Calculated properties

one-shot HSE06 on r2SCAN+rVV10 orbitals and geometries predicts that a freestanding HfO2 membrane with (211) faces and 3 cation layers, derived from the antipolar orthorhombic Pbca polymorph (bare slab, Miller indices for a 10.0 × 5.2 × 5.0 Å cell) (remark: not checked against measurements) has a surface formation energy (mean of both faces) of 1.25 J/m2, an energy with respect to the bulk monoclinic (P21/c) phase of 636.8 meV per cation and a bulk energy of the parent phase with respect to monoclinic P21/c bulk of 56.9 meV per cation.
one-shot HSE06 on r2SCAN+rVV10 orbitals and geometries gives a slab model of the tetragonal ZrO2 (112) surface (P42/nmc, free-standing, 8 cation layers) (Miller indices refer to a 3.6 × 3.6 × 5.2 Å cell, 3 O per 37 Å² cell on each surface replaced by 2 F each) (remark: not checked against measurements; it may have no barrier to the lower form; only metastable) a surface formation energy (mean of both faces, relative to the crystal and free HF and H2O at 0 K) of -1.13 J/m2, a relative energy ΔE with the bulk m-phase (P21/c) and isolated HF and H2O at 0 K as reference states of -230.1 meV per cation, a surface reaction energy for HF on the bare film, per O swapped for 2 F with H2O eliminated (negative if downhill) of -2.107 eV and an IP − IP_bare (each from the bulk valence band edge and averaged over both faces) of 3.58 eV.
r2SCAN+rVV10 gives a free-standing Hf0.5Zr0.5O2 slab (parent phase: monoclinic P21/c, orientation: (-111), cation layers: 8) (Hf and Zr on alternating planes, each surface covered with 4 H2O per 44 Å² cell) (remark: this method missed its lab check) a surface formation energy (mean of both faces, relative to the crystal and free H2O at 0 K) of -0.40 J/m2 and an energy of adsorption on the initially bare film, per H2O (negative when energetically favoured) of -1.253 eV.